Computed values

When HNMe2 adsorbed on bare amorphous InGaZnO4 (0.86 intact molecules per nm²) is calculated with r²SCAN+rVV10 (remark: one small patch, and a learned potential made the glass), the sum of the net atomic Bader charges over the adsorbate is 0.14 e and the adsorption-induced change in vacuum level, ΔE_vac is -0.94 eV.
When an In atom (bonded to 4 O; to 5 O without the defect; 3.46 Å from the defect) at interstitial H (charge -1; as a hydroxyl; nearest metals In at 2.7 Å, In at 2.7 Å, In at 3.0 Å, In at 3.3 Å and In at 3.5 Å) in a-InGaZnO (In:Ga:Zn = 3:1:1) is calculated with HSE06 on r²SCAN geometries (remark: such values missed their lab check, which had only other elements; a learned potential made the glass; it may ionize in a larger cell; metals trap two of the electrons, and in HSE06 such forms are almost never as stable as charge +1), the C_Q(¹¹⁵In) is -236 MHz.
We ran HSE06-D3//r²SCAN+rVV10 on HNEt2 adsorbed on fluorinated monoclinic HfO2(-111), with 18.3 F per nm² (0.76 intact molecules per nm²) (remark: not checked against measurements; the surface is metastable, as it has a lower form; a bond of the surface opens) and found that its electronic adsorption energy ΔE_ads, exothermic negative is -1.39 eV.
When 1L-PtSe2 on polar 1L-Ga2Se3 (α-In2Se3 type) (1×1 PtSe2 on the octahedral side of a 1×1 polar layer, the latter strained to match with its dipole pointing away from the interface) is calculated with HSE06-D3(BJ) on r²SCAN+rVV10 geometries (remark: not checked against measurements), the out-of-plane electrostatic potential difference Δφ, vacuum above minus below is -1.498 V.
We ran transition-state theory on r²SCAN+rVV10 on bis(cyclopentadienyl)dimethylhafnium adsorbed on a full inhibitor layer of 3-hexyne (bound by hexyne → C6H9* + ½ H2; 3.4 per nm²), less one molecule per cell, on bare W(110) (1.48 nm² cell, gas at 10 Pa) (remark: not checked against measurements; with estimated vibrations) and found that its log10 θeq of the intact molecule at 250 °C, neglecting reactions is -7.0.
When tetragonal P42/nmc HfO2 with Al substituting 6.25% of the cation sites and charge-compensating vacancies on 1.56% of the O sites (film constrained in plane to the (001) net of the polar phase, biaxially strained by -2%, own lowest-energy orientation, alloy modeled by one Hf30Al2O63 SQS) is calculated with GGA-PBEsol (remark: not checked against measurements; the tetragonal cell is distorted, and is tetragonal only on average), the average ion-clamped dielectric constant ε∞ is 5.02.
We ran HISS on a Ga vacancy in beta-Ga2O3 (C2/m, No. 12) (Ga site type: 4 × O at mean 1.84 Å, spin polarization 1 μB at q = -2 and 0 μB at q = -3, metastable minimum used for q = -3) (remark: one charge is never the lowest (negative U); an unsure charge correction; the host also self-traps holes; such barriers missed their lab check, and real ones can be far lower) and found that its Marcus activation energy for hole capture by the defect in charge state -3 is 0.47 eV.
We ran rev-vdW-DF2 on Co(CO)3(NO) adsorbed on bare Mo(110) (coverage 0.89 per nm², intact) (remark: the same calculation in r2SCAN+rVV10 missed its lab check) and found that its electronic adsorption energy ΔE_ads, exothermic negative is -5.39 eV.
We ran r²SCAN+rVV10 on HCl-covered rutile TiO2(110) (1.7 HCl/nm², initially bare) (simulation cell with a 1.15 nm² cross-section parallel to the surface) (remark: sensitive to the slab's thickness) and found that its mean atoms-in-molecules (AIM) charge by Bader partitioning for added H with O coordination number 1 is 0.62 e and its average H–O distance for added H with 1 bonded O neighbours is 0.969 Å.
When wurtzite AlN with Mg on 4.17% of the cation sites and O on 4.17% of the anion sites (stress-free, one quasi-random Al46Mg2N46O2 cell, uniform polarization reversal through the layered hexagonal structure) is calculated with DFT-LDA (remark: the same calculation in r2SCAN+rVV10 missed its lab check; real films switch at far lower fields), the intrinsic coercive field from max. dE/dP along the path, forward switching is 25.6 MV/cm and the intrinsic coercive field from max. dE/dP along the path, backward switching is 25.6 MV/cm.
When SbBr3 adsorbed on the hydroxylated α-Al2O3 (0001) surface (15.3 bridging OH nm⁻²) (0.73 intact molecules per nm²) is calculated with rev-vdW-DF2//r²SCAN+rVV10 (remark: not checked against measurements), the electronic adsorption energy ΔE_ads, exothermic negative is -1.31 eV.
We ran r²SCAN-D4//ωB97X-D3(BJ) on the product complex (PC) for the ligand exchange HfCl4(g) + Si2H6(g) → HfHCl3(g) + SiH3SiH2Cl(g) (2S+1 = 1) (remark: not checked against measurements) and found that its ΔH(298 K) relative to separated reactants is 95.9 kJ mol⁻¹.
When an isolated pair of neutral Ti and Hg atoms (lowest electronic state found, relative to the separate atoms) is calculated with scalar-relativistic ωB97M-V (remark: not checked against measurements), the interaction potential at an internuclear distance of 2.2 Å is 1.772 eV, the interaction potential at an internuclear distance of 2.4 Å is 0.840 eV and the interaction potential at an internuclear distance of 2.6 Å is 0.421 eV.
We ran ωB97M(2)//PBE0-D3(BJ) on the gas-phase reaction NiCl2(cod) → NiCl2 + cod (cod: 1,5-cyclooctadiene) (remark: not checked against measurements; a ground state's spin is unsure) and found that its bond dissociation energy at 298 K (as an enthalpy) is 133.0 kJ mol⁻¹.
We ran r²SCAN+rVV10 on one molecule of CO on a suspended monolayer h-BN membrane lacking one nitrogen atom and the three atoms bonded to it (all 6 pore-rim atoms replaced by oxygen) and found that its vibrational zero-point correction to the saddle-point energy for permeation, measured from the free gas is 0.059 eV.
When fcc Ir Σ5 (310)[001] symmetric tilt grain boundary with Cl segregant (1.07 solute atoms/nm²) is calculated with r²SCAN (remark: this method missed its lab check), the strongest-binding-site segregation energy, relative to the most stable site in bulk Ir (negative if bound) is -2.32 eV.
We ran HSE on interstitial O near the interface of SiO2 on Si(001) under 1.5% biaxial compression (6.0 Å into the amorphous SiO2 from interface 1, bonded to 2 Si at charge 0, bonded to 2 Si at charge -2) (remark: one site in one model; this method missed its lab check) and found that its Fermi-contact term A_iso for O-17, atom of highest spin density, q = -1 is -43.9 MHz.
When Al(iPr-amd) adsorbed on Al/Ni-terminated NiAl(110) (iPr-amd: N,N'-diisopropylacetamidinate) is calculated with r²SCAN+rVV10//rev-vdW-DF2 (remark: the same calculation in rev-vdW-DF2 missed its lab check), the energy of formation from Al(s), CH4(g), NH3(g) and H2(g) is 5.00 eV.
When the aqueous reaction Si(NH2)2(OH)-N(SiH3)2 + HF2⁻ (Si–N scission, SiN_x cluster model) (3 extra explicit H2O, [etchant] = 1 M, associative pathway) is calculated with ωB97M-V/SMD//B3LYP-D4 (remark: this method missed its lab check), the Gibbs free energy of the fourth transition state (Si-N bond cleavage) relative to the separated reactants at 25 °C is 39.2 kJ mol⁻¹ and the G_rel of the product complex (25 °C, reference: infinitely separated reactants) is -51.2 kJ mol⁻¹.
When cubic Laves phase YAl2 (at the r2SCAN equilibrium geometry) is calculated with HSE, the average Fermi velocity is 6.01 ×10⁵ m/s.
When Ge_i diffusion in TaSi2 (P6222, No. 180) is calculated with r²SCAN (remark: not checked against measurements), the migration energy along [001] is 0.90 eV, the migration energy for three-dimensional diffusion is 1.31 eV, the E_sol of Ge at the highest saddle point (μ_Ge = E_bulk) is 5.63 eV, the relative energy of the true interstitial configuration, referenced to the most stable configuration with the atom on a host site is 0.40 eV and the Em for the direct interstitial mechanism, solute never residing on a host site is 1.75 eV.
When polar orthorhombic HfO2 (space group 29) with cation-site Ca at 3.12% and compensating O vacancies on 1.56% of the O sublattice (film constrained in plane to the (111) net of the polar phase, biaxially strained by -3%, own lowest-energy orientation, alloy modeled by one Hf31CaO63 SQS) is calculated with r²SCAN (remark: not checked against measurements), the min(apc, bpc, cpc) is 4.998 Å, the bpc (apc ≤ bpc ≤ cpc) is 5.024 Å and the longest pseudocubic lattice constant is 5.184 Å.
When gaseous AsFBr (name: bromofluoroarsenic) is calculated with binary-encounter-Bethe (BEB) theory on Hartree-Fock orbitals with an ωB97M-V threshold (remark: not checked against measurements), the peak total electron-impact ionisation cross-section is 8.08 Å² and the electron energy at the ionization cross section maximum is 70 eV.
We ran scalar-relativistic MP2 on an isolated pair of neutral Zr and Mo atoms (lowest electronic state found, spin-unrestricted) (remark: less sure, as one determinant describes the pair poorly; unlike r2SCAN's) and found that its twice the total spin projection (2S_z) at 1.8 Å is 0.00.
When an O atom (bonded to 4 In; 2.68 Å from the defect) at an O vacancy (charge 0; the missing O was bonded to 3 In and 1 Zn; nearest metals In at 1.5 Å, Zn at 1.8 Å, In at 2.3 Å, In at 2.9 Å and Zn at 3.3 Å) in a-InGaZnO (In:Ga:Zn = 5:1:6) is calculated with r²SCAN (remark: not checked against measurements; a learned potential made the glass; with the core hole its sign may differ), the O 1s BE shift (initial state only) vs. mean O BE of the defect-free film is 0.15 eV and the O 1s binding energy shift without final-state effects, relative to the same atom in the absence of the defect is -0.02 eV.
When the gas-phase DEA reaction BF2I + e⁻ → BF2 + I⁻ is calculated with ωB97M-V//ωB97X-D3(BJ) (remark: not checked against measurements), the thermodynamic energy threshold E_thr at 0 K is 0.60 eV.
When the band of the skeletal bend at Mo bonded to Cl, two O and Si (mixed with the Mo-Cl stretch of Cl bonded to Mo; one mode per cell) at the reacting site after the step Si-H* + MoO2Cl2 → Si-MoO2Cl* + HCl on 4H-SiC(0001):H (1 H per top Si) (cell covering 1.0 square nanometres) is calculated with GGA-PBEsol (remark: not checked against measurements; the product may have lower forms), the integrated IR absorption intensity per cell, polarised along the surface normal is 3.2 km/mol.
We ran ωB97X-D3(BJ) on gaseous NbMe5 (name: pentamethylniobium) and found that its Hirshfeld charge on Nb is 0.83 e, its least positive q_Hirshfeld on one Me ligand is -0.17 e and its highest Hirshfeld charge on any one methyl ligand is -0.16 e.
When interstitial Cu in wurtzite ZnO (P63mc) is calculated with r²SCAN with HSE06 band edges (remark: a lower state may be missing; such peaks were too low in GaN), the vertical emission energy for radiative electron capture by the +2 state is 1.09 eV.
We ran rev-vdW-DF2 on the elementary reaction CH3OH* → CH3* + OH* on the Sc–Si termination of ScSi(010) (indices for a cell with c < a < b) and found that its TS C···O distance (bond cleavage) is 1.90 Å, its magnitude of the imaginary vibrational wavenumber at the saddle point, slab kept rigid is 502 1/cm, its q_Bader(ads) at the TS is -0.56 e and its ZPE(TS) − ZPE(reactant state) is -0.14 eV.
When Sc substituting for Rh at the (110) antiphase boundary in AlRh (Pm-3m, No. 221) (shift vector 1/2[1-11], laterally offset from the ideal fault structure) is calculated with RPBE on r²SCAN geometries (remark: not checked against measurements), the E_seg at the site nearest the fault plane, negative for binding is -0.982 eV.
We ran GGA-PBEsol on wurtzite AlN with 8.33% Lu on the cation sublattice (+3% biaxially strained (0001) film, disorder represented by a single Al44Lu4N48 SQS, concerted polarization flip through the flat-layered hexagonal structure) (remark: not checked against measurements) and found that its activation barrier for ferroelectric switching is 162.6 meV per formula unit, its relative energy of the reversed state (initial state = 0, dopants not redistributed) is 0.2 meV per formula unit and its ½ΔP on switching, c-axis component is 110.9 μC/cm2.